Calculated properties

SrAg₅ [P6/mmm, No. 191], biaxial ε_∥ = +3%, (11-20) plane / CHGNet 0.3.0 (machine-learned potential) / E(ε) − E(0): 7.750 meV per atom / avg. in-plane stress (+ = tension): 1.857 GPa
Hf₂S [P6₃/mmc, No. 194], biaxial ε_∥ = -1.5%, (0001) plane / r²SCAN / E(ε) − E(0): 6.985 meV per atom / avg. in-plane stress (+ = tension): -3.754 GPa
GeSi5 [I-4m2], -1% uniaxial strain along [110] / PET-OMat-S (machine-learned potential) / E(ε) − E(0): 0.708 meV per atom / σ_uniaxial (tensile > 0): -1.094 GPa
antifluorite Li₂O, +3% uniaxial strain parallel to [001] / rigid-ion Morse (force field) / E(ε) − E(0): 2.574 meV per atom / σ_uniaxial (tensile > 0): 3.442 GPa
RbTlIn2Cl4 [P2/m], +2.4% biaxial strain in the (010) plane / OFR2 / E(ε) − E(0): 1.698 meV per atom / avg. in-plane stress (+ = tension): 0.634 GPa
Au3Cu [Pm-3m], +1% biaxial strain in the (110) plane / EAM (force field) / E(ε) − E(0): 1.856 meV per atom / avg. in-plane stress (+ = tension): 1.940 GPa
chalcopyrite CuGaS₂, -2% uniaxial strain parallel to [110] / GGA-PBEsol / E(ε) − E(0): 2.441 meV per atom / σ_uniaxial (tensile > 0): -2.137 GPa
spinel Mg₂GeO₄, -3% uniaxial strain parallel to [001] / vdW-DF2 / E(ε) − E(0): 6.093 meV per atom / σ_uniaxial (tensile > 0): -5.888 GPa
litharge (PbO), +1.6% uniaxial strain parallel to [100] / LDA / E(ε) − E(0): 0.172 meV per atom / σ_uniaxial (tensile > 0): 0.178 GPa
zinc-blende AlAs [F-43m], +2% biaxial strain in the (111) plane, other dimensions held / r²SCAN / E(ε) − E(0): 10.40 meV per atom / avg. in-plane stress (+ = tension): 3.486 GPa
SnI₂ [P3m1, No. 156], under +1.12% shear between [0001] and [1-100] / rVV10 / E(ε) − E(0): 0.133 meV per atom / shearing stress (τ): 0.092 GPa
K2CdSiTe4 [I-42m], +1.2% shear strain between [110] and [001] / WC / E(ε) − E(0): 0.116 meV per atom / shearing stress (τ): 0.096 GPa